When gaseous FeI2(CO)2⁻ (quartet, anion of: dicarbonyldiiodoiron) is calculated with ωB97X-D3(BJ), the Hirshfeld partial charge on iron is -0.01 e, the Hirshfeld (stockholder) charge of each I atom is -0.43 e, the Hirshfeld charge q(CO) of each carbonyl ligand is -0.07 e, the spin population (Hirshfeld) of the iron atom is 2.94, the Hirshfeld spin population on each I atom is 0.10 and the sum of the C and O Hirshfeld spin populations in each carbonyl ligand is -0.07.
We ran ωB97X-D3(BJ) on gaseous Fe(iPr-amd) (name: (N,N'-diisopropylacetamidinato)iron) (remark: a ground state's spin is unsure) and found that its Hirshfeld partial charge on iron is 0.14 e, its Hirshfeld charge on the N,N'-diisopropylacetamidinato ligand is -0.14 e, its spin population (Hirshfeld) of the iron atom is 4.69 and its Hirshfeld spin population on the N,N'-diisopropylacetamidinato ligand is 0.30.
When gaseous FeMe2⁻ (quartet, anion of: dimethyliron) is calculated with ωB97X-D3(BJ), the Hirshfeld partial charge on iron is -0.10 e, the Hirshfeld group charge of each methyl ligand is -0.45 e, the spin population (Hirshfeld) of the iron atom is 3.00 and the unpaired spin population on each methyl ligand from Hirshfeld analysis is 0.
When gaseous FeH(CO)2 (name: dicarbonylhydridoiron) is calculated with ωB97X-D3(BJ) (remark: a ground state's spin is unsure), the Hirshfeld partial charge on iron is 0.14 e, the Hirshfeld partial charge on hydrogen is -0.20 e, the min. signed Hirshfeld charge on one CO ligand is 0.02 e, the most positive stockholder (Hirshfeld) charge on a single carbon monoxide ligand is 0.04 e, the spin population (Hirshfeld) of the iron atom is 3.00 and the spin population (Hirshfeld) of the hydrogen atom is 0.02.
When gaseous FeBr2(CO)4 (name: dibromotetracarbonyliron) is calculated with ωB97X-D3(BJ), the Hirshfeld partial charge on iron is -0.03 e, the Hirshfeld (stockholder) charge of each Br atom is -0.23 e and the Hirshfeld charge q(CO) of each carbonyl ligand is 0.12 e.
When gaseous FeH⁻ (quintet, anion of: iron monohydride) is calculated with ωB97X-D3(BJ), the Hirshfeld partial charge on iron is -0.73 e, the Hirshfeld partial charge on hydrogen is -0.27 e, the spin population (Hirshfeld) of the iron atom is 3.92 and the spin population (Hirshfeld) of the hydrogen atom is 0.08.
When gaseous FeCp(SiH3)(CO)2⁻ (doublet, anion of: dicarbonyl(cyclopentadienyl)(silyl)iron) is calculated with ωB97X-D3(BJ), the Hirshfeld partial charge on iron is -0.07 e, the Hirshfeld charge on the Cp ligand is -0.29 e, the net Hirshfeld charge of the SiH3 fragment is -0.26 e, the Hirshfeld charge q(CO) of each carbonyl ligand is -0.19 e, the spin population (Hirshfeld) of the iron atom is 0.90 and the Hirshfeld spin population ρs(Cp) is 0.14.
When gaseous Fe(CO)4(CNMe)⁻ (doublet, in loosely held pieces, anion of: tetracarbonyl(methyl isocyanide)iron) is calculated with ωB97X-D3(BJ), the Hirshfeld partial charge on iron is -0.15 e and the spin population (Hirshfeld) of the iron atom is 0.82.
We ran ωB97X-D3(BJ) on gaseous Fe(CO)3(PH3)⁺ (doublet, cation of: tricarbonyl(phosphine)iron) (remark: a ground state's spin is unsure) and found that its Hirshfeld partial charge on iron is 0.13 e, its Hirshfeld charge q(CO) of each carbonyl ligand is 0.15 e, its net Hirshfeld charge of the phosphine fragment is 0.42 e, its spin population (Hirshfeld) of the iron atom is 1.08, its minimum stockholder (Hirshfeld) spin population summed over C and O of one carbonyl ligand is -0.03 and its highest spin population of a single coordinated CO from Hirshfeld analysis is -0.02.
When gaseous FeH2⁻ (quartet, anion of: iron dihydride) is calculated with ωB97X-D3(BJ), the Hirshfeld partial charge on iron is -0.44 e, the Hirshfeld (stockholder) charge of each H atom is -0.28 e, the spin population (Hirshfeld) of the iron atom is 2.99 and the Hirshfeld spin population on each H atom is 0.01.
We ran ωB97X-D3(BJ) on gaseous Fe(dmbd)(CO)2⁺ (doublet, cation of: dicarbonyl(2,3-dimethylbutadiene)iron) (remark: a ground state's spin is unsure) and found that its Hirshfeld partial charge on iron is 0.16 e, its Hirshfeld charge on the 2,3-dimethylbutadiene ligand is 0.57 e, its Hirshfeld charge q(CO) of each carbonyl ligand is 0.13 e, its spin population (Hirshfeld) of the iron atom is 1.10, its Hirshfeld spin population on the 2,3-dimethylbutadiene ligand is -0.04 and its sum of the C and O Hirshfeld spin populations in each carbonyl ligand is -0.03.
When gaseous Fe(NO)2 (name: dinitrosyliron) is calculated with ωB97X-D3(BJ), the Hirshfeld partial charge on iron is 0.43 e and the Hirshfeld charge on each nitrosyl ligand is -0.22 e.
We ran ωB97X-D3(BJ) on gaseous FeI2(CO) (name: carbonyldiiodoiron) and found that its Hirshfeld partial charge on iron is 0.27 e, its Hirshfeld (stockholder) charge of each I atom is -0.21 e, its Hirshfeld charge on the CO ligand is 0.16 e, its spin population (Hirshfeld) of the iron atom is 3.59, its Hirshfeld spin population on each I atom is 0.18 and its Hirshfeld spin density on the CO ligand is 0.04.